1. ZrVSi (P4/nmm): r²SCAN interband ε2 at 0.5 eV 47, interband ε2 at 0.75 eV 34, interband ε2 at 1 eV 31, interband ε2 at 1.25 eV 32, interband ε2 at 1.5 eV 29, interband ε2 at 2 eV 23
2. Pt3Cu2Au (Fddd): r²SCAN interband ε2 at 3 eV 12, interband ε2 at 5 eV 5.0
3. Y3Mg3Ag2 (P-62m): r²SCAN interband ε2 at 3 eV 7.6, interband ε2 at 5 eV 4.7
4. YPt8P2 (C2/m): r²SCAN interband ε2 at 3 eV 12, interband ε2 at 5 eV 7.5
5. Nb5PdPt4 (P4/mmm): r²SCAN interband ε2 at 3 eV 16, interband ε2 at 5 eV 13
6. Mo6SbS8 (R-3): r²SCAN interband ε2 at 0.5 eV 20, interband ε2 at 0.75 eV 33, interband ε2 at 1 eV 21, interband ε2 at 1.25 eV 15, interband ε2 at 1.5 eV 9.3, interband ε2 at 2 eV 11
7. YMnCo4 (F-43m): r²SCAN interband ε2 at 0.5 eV 29, interband ε2 at 0.75 eV 39, interband ε2 at 1 eV 47, interband ε2 at 1.25 eV 52, interband ε2 at 1.5 eV 36, interband ε2 at 2 eV 24
8. La4Bi2AsS (Imma): r2SCAN+rVV10 interband ε2 at 3 eV 10, interband ε2 at 5 eV 8.3
9. CdBi2 (Pnnm): r2SCAN+rVV10 interband ε2 at 3 eV 14, interband ε2 at 5 eV 5.4
10. Sc6Sn2B (Fm-3m): r²SCAN interband ε2 at 3 eV 12, interband ε2 at 5 eV 11
11. Ba6Sn2NF (Fm-3m): r2SCAN+rVV10 interband ε2 at 3 eV 8.1, interband ε2 at 5 eV 4.5
12. Sc6PdZn5 (Cmmm): r²SCAN interband ε2 at 3 eV 10, interband ε2 at 5 eV 8.4
13. Ta2NbZn (P4/mmm): r²SCAN interband ε2 at 0.5 eV 45, interband ε2 at 0.75 eV 33, interband ε2 at 1 eV 35, interband ε2 at 1.25 eV 37, interband ε2 at 1.5 eV 33, interband ε2 at 2 eV 26
14. EuFe2As2 (europium iron arsenide) (I4/mmm): r²SCAN interband ε2 at 3 eV 9.8, interband ε2 at 5 eV 9.2
15. Y2Pt4SnGe3 (P-4m2): r²SCAN interband ε2 at 3 eV 11, interband ε2 at 5 eV 8.4
16. HfAg (P4/nmm): r²SCAN interband ε2 at 3 eV 22, interband ε2 at 5 eV 5.4
17. CaMgAg2Al2 (P-3m1): r²SCAN interband ε2 at 0.5 eV 34, interband ε2 at 0.75 eV 25, interband ε2 at 1 eV 17, interband ε2 at 1.25 eV 15, interband ε2 at 1.5 eV 18, interband ε2 at 2 eV 14
18. Sr2Pt2Ag (Immm): r²SCAN interband ε2 at 0.5 eV 16, interband ε2 at 0.75 eV 16, interband ε2 at 1 eV 23, interband ε2 at 1.25 eV 12, interband ε2 at 1.5 eV 11, interband ε2 at 2 eV 13
19. La4YAg5 (P4/mmm): r²SCAN interband ε2 at 0.5 eV 39, interband ε2 at 0.75 eV 33, interband ε2 at 1 eV 25, interband ε2 at 1.25 eV 19, interband ε2 at 1.5 eV 14, interband ε2 at 2 eV 9.9
20. Mg3RhAl3Ge2 (P-62m): r²SCAN interband ε2 at 3 eV 22, interband ε2 at 5 eV 8.2
21. Cu3Ag (C2/m): r²SCAN interband ε2 at 0.5 eV 12, interband ε2 at 0.75 eV 3.3, interband ε2 at 1 eV 1.3, interband ε2 at 1.25 eV 0.68, interband ε2 at 1.5 eV 0.43, interband ε2 at 2 eV 5.5
22. Ba2Sn3Ge (Pmm2): r²SCAN interband ε2 at 3 eV 10, interband ε2 at 5 eV 5.9
23. Ti3RhN (Pm-3m): r²SCAN interband ε2 at 0.5 eV 40, interband ε2 at 0.75 eV 31, interband ε2 at 1 eV 23, interband ε2 at 1.25 eV 22, interband ε2 at 1.5 eV 20, interband ε2 at 2 eV 23
24. AgAuTeSe3 (P21/m): r2SCAN+rVV10 interband ε2 at 3 eV 14, interband ε2 at 5 eV 7.9
25. MnP-type FeAs (Pnma): r²SCAN interband ε2 at 3 eV 17, interband ε2 at 5 eV 12
26. La2Pd4AuGa3 (P-4m2): r²SCAN interband ε2 at 0.5 eV 114, interband ε2 at 0.75 eV 52, interband ε2 at 1 eV 33, interband ε2 at 1.25 eV 22, interband ε2 at 1.5 eV 15, interband ε2 at 2 eV 11
27. Zr3Ag2Zn4 (P-3m1): r²SCAN interband ε2 at 3 eV 16, interband ε2 at 5 eV 6.6
28. Na3Cd2IrO6 (C2/m): r²SCAN interband ε2 at 3 eV 1.8, interband ε2 at 5 eV 2.5
29. Tb4MgIr (F-43m): r²SCAN interband ε2 at 0.5 eV 86, interband ε2 at 0.75 eV 52, interband ε2 at 1 eV 40, interband ε2 at 1.25 eV 30, interband ε2 at 1.5 eV 18, interband ε2 at 2 eV 20
30. Ti2MoSi (P4/mmm): r²SCAN interband ε2 at 3 eV 25, interband ε2 at 5 eV 14
31. La4Rh2Ag5 (P2/m): r²SCAN interband ε2 at 0.5 eV 79, interband ε2 at 0.75 eV 48, interband ε2 at 1 eV 39, interband ε2 at 1.25 eV 27, interband ε2 at 1.5 eV 21, interband ε2 at 2 eV 15
32. NiZnGe (P4/nmm): r²SCAN interband ε2 at 0.5 eV 39, interband ε2 at 0.75 eV 33, interband ε2 at 1 eV 25, interband ε2 at 1.25 eV 15, interband ε2 at 1.5 eV 12, interband ε2 at 2 eV 13